Task: estimate the MACE-MPA-0+D3(BJ) (machine-learned potential) result for CdHgZn5O7 [R3m].
Answer: volume 13.4 Å³/atom

Task: estimate the PET-OMat-S (machine-learned potential) result for AlInMgSe4 [I-4, No. 82].
Answer: bulk modulus B0 29 GPa

Task: estimate the r2SCAN+D3(BJ) result for NbZrGe2Sb2 [P4mm, No. 99] ((001)-plane biaxial strain: -3%).
Answer: density of electronic states g(E) within roughly 0.2 eV on either side of the Fermi level 0.246 states/eV per atom, strain energy 29.66 meV/atom and average in-plane normal stress (+ tensile, − compressive) -8.224 GPa

Q: What does DFT-LDA give for NbV3Ni4 [I4mm] (remark: doubtful: it includes the strain energy of another functional's geometry)?
A: The E_form is -0.13 eV atom⁻¹.

Q: What does GGA-PBEsol give for RhAlTi2 [P4/mmm, No. 123] (remark: without LO-TO splitting)?
A: The highest Γ-point phonon frequency is 362 cm-1.

Task: estimate the PET-OMAD-S (machine-learned potential) result for Sn3InAg4Sb4 [Pm, No. 6].
Answer: volume 23.0 Å³/atom

Q: What does r²SCAN give for ordered Sn0.25Si0.75O2 [Pmmm, No. 47]?
A: The hole effective mass (harmonic mean over directions) is 1.398 m0.

Q: What does GGA-PBEsol give for ordered Al0.5Ga0.5 [R-3m, No. 166]?
A: The volume is 16.7 Å³/atom.

Task: estimate the GGA-PBEsol result for HfSnSi2O8 [C2/m, No. 12].
Answer: hole effective mass (harmonic mean over directions) 1.532 m0, Hill shear modulus 130.7 GPa, Young's modulus E in the Hill approximation 333.3 GPa, polycrystalline Poisson's ratio ν (Hill average) 0.275 and aggregate compressional wave velocity VP 7.971 km s⁻¹

Task: estimate the GGA-PBEsol result for In2Au2B [Immm, No. 71].
Answer: volume 18.7 Å³/atom

Q: What does r2SCAN+D3(BJ) give for ordered TaSnS3.5Se0.5 [P3m1, No. 156] (-0.75% uniaxial deformation along [11-20]) (remark: without LO-TO splitting)?
A: The highest Γ-point phonon frequency is 389 cm-1.

Q: What does GGA-PBEsol give for AuPt5 [P4/mmm, No. 123] ((001)-plane biaxial strain: -2.4%) (remark: without LO-TO splitting)?
A: The highest Γ-point phonon frequency is 186 cm-1.